With hybrid DFT (HSE06), we obtain for the nitrogen–nitrogen complex (NO–NO) in A-lanthana (charge -1, spin 1/2, on the O site with 6 La at a mean 2.73 Å and the O site with 4 La at a mean 2.39 Å, about Cs symmetry, nucleus: La with 6 O at 2.35 to 2.74 Å and 1 N at 2.74 Å, 2.74 Å from the atom with the most spin, mean of 2 alike) (remark: this charge is never the stable one; the isotropic part lacks core polarization) an isotropic ¹³⁹La hyperfine coupling a of 23.2 MHz and an axial ¹³⁹La hyperfine coupling b (A∥ = a + 2b) of 13.9 MHz.